Calculated properties

| Compound | Symmetry | Case | Method | Remark | Surface energy γ [J m-2] |
|---|---|---|---|---|---|
| Co15 Mn2 Th2 | R-3m | (0001) face | r2SCAN | - | 2.19 |
| Li1 Se2 Sn1 | Cm | (130) face | r2SCAN+rVV10 | - | 0.47 |
| Cr3Ge | Pm-3n | (310) surface, no spin | PBEsol | - | 2.98 |
| Bi13 O20 | I23 | (110) face | r2SCAN | - | 0.54 |
| MgSO4·H2O | C2/c | (111) face | r2SCAN+rVV10 | - | 0.65 |
| O1 Ti3 Zn1 | Cmcm | (001) face | r2SCAN | - | 2.03 |
| Bi5In2O12 | C2/m | (11-1) surface | r2SCAN+rVV10 | - | 0.62 |
| Ca1 H1 Li1 | P4/nmm | (001) face | r2SCAN | - | 0.55 |
| Mg3 Mo1 N4 | Pmn2_1 | (230) face | r2SCAN | - | 1.33 |
| orthorhombic magnesium germanium nitride | Pna2_1 | (210) face | r2SCAN+rVV10 | may be polar | 2.23 |
| Ti1 W7 | P4/mmm | (111) face | r2SCAN | - | 3.81 |
| Be1 Ca1 H1 Sb1 | P3m1 | (01-11) face | r2SCAN | may be polar | 0.72 |